Compound	Symmetry	System	Functional	Remark	Result
K3Fe2ScSe6O18	P-31m	-	r²SCAN	-	net moment 0.00 μB per atom
ReGe2	C2/m	-	r²SCAN	with spin-orbit coupling	energy above competing phases 55 meV/atom
disilicon carbide (Si2C)	P4_32_12	(111) face	r²SCAN	-	surface energy 1.65 J/m²
PtCu7	Fm-3m	spin-orbit: if heavy	the bands' velocities (r²SCAN, with PBEsol's spin-orbit correction)	-	plasma energy in r2SCAN 5.84 eV